According to HSE06, an P atom on the Si site of a Si dangling bond backed by three C, near the interface of Al2O3 on 4H-SiC(0001) (0.9 Å into the 4H-SiC from interface 1, the Si face, (0001), of 4H-SiC against Al2O3) (remark: one site in one model; not checked against measurements) has a passivation reaction energy (negative if exothermic) exchanging atoms with black P and Si (Fermi level at mid-gap of 4H-SiC) of -0.28 eV.